DFT results

unsupported 5-cation-layer HfO₂ (101) slab cleaved from the tetragonal P42/nmc phase, indexing cell: 3.6 × 3.6 × 5.2 Å, supercell: 2×1, surfaces: bare; one-shot HSE06 on r2SCAN+rVV10 orbitals and geometries (remark: not checked against measurements; the k-mesh can miss a band edge); electron affinity (from the bulk band edge, mean of both faces): 2.04 eV
free-standing (110) slab of polar orthorhombic (Pca21) ZrO₂ with 8 cation layers, clean (2×1) slab, [001] polar axis; one-shot HSE06 on r2SCAN+rVV10 orbitals and geometries (remark: not checked against measurements; the k-mesh can miss a band edge); electron affinity (from the bulk band edge, mean of both faces): 1.24 eV